Calculated properties

- AlIn4As3Sb2 [Cm]: r2SCAN0 (remark: doubtful: it includes the strain energy of another functional's geometry) enthalpy of mixing ΔH_mix from the Cm end members In5As3Sb2 and Al5As3Sb2 5.302 meV atom⁻¹